Calculated properties

We ran B2GP-PLYP-D3(BJ)//ωB97X-D3(BJ) on the gas-phase dissociative ionization e⁻ + Hnacnac → CH3NC(CH3)CHC(CH3)NH⁺ (rearranged) + CH3 + 2 e⁻ (parent molecule: N,N'-dimethyl-2,4-pentanediimine (enamine)) (remark: this method's mean absolute error is over its lab check's limit) and found that its reaction threshold energy from thermochemistry at 0 K is 7.75 eV.
When the gas-phase dissociative ionization e⁻ + GeF4(NHMe2) → GeF3(NHMe2)⁺ + F + 2 e⁻ is calculated with r2SCAN-D4//ωB97X-D3(BJ) (remark: not checked against measurements), the reaction threshold energy from thermochemistry at 0 K is 11.84 eV.
We ran ωB97M-V//ωB97X-D3(BJ) on the reaction C$_{2}$F$_{5}$(g) + e⁻ → CF$_{3}$⁺(g) + CF$_{2}$(g) + 2e⁻ (parent molecule: pentafluoroethyl radical) (remark: not checked against measurements) and found that its reaction threshold energy from thermochemistry at 0 K is 11.29 eV.
We ran B2GP-PLYP-D3(BJ)//ωB97X-D3(BJ) on the gas-phase dissociative electron attachment e⁻ + SiHFI2 → SiFI2⁻ + H (remark: not checked against measurements) and found that its reaction threshold energy from thermochemistry at 0 K is 0.59 eV.
We ran ωB97M-V//ωB97X-D3(BJ) on the gas-phase dissociative ionization e⁻ + LaCl3(NCMe) → LaCl3 + MeCN⁺ + 2 e⁻ (NCMe: acetonitrile) (remark: not checked against measurements) and found that its reaction threshold energy from thermochemistry at 0 K is 13.01 eV.
When the polar dissociation of an isolated CHFClBr molecule to CHClBr⁺ and F⁻ by electron impact is calculated with CCSD(T)//ωB97X-D3(BJ) (remark: not checked against measurements), the reaction threshold energy from thermochemistry at 0 K is 9.42 eV.
We ran ωB97M-V//ωB97X-D3(BJ) on the gas-phase electron–GeBr$_{2}$I collision process yielding the GeBr$_{2}$⁺ fragment ion, a neutral I atom and 2 free electrons (remark: not checked against measurements) and found that its reaction threshold energy from thermochemistry at 0 K is 10.40 eV.
We ran CCSD(T)//ωB97X-D3(BJ) on the gas-phase dissociative ionization e⁻ + Li(Me-amd) → Li + Me-amd⁺ (rearranged) + 2 e⁻ (Me-amd: N,N'-dimethylacetamidinato) (remark: not checked against measurements) and found that its reaction threshold energy from thermochemistry at 0 K is 12.09 eV.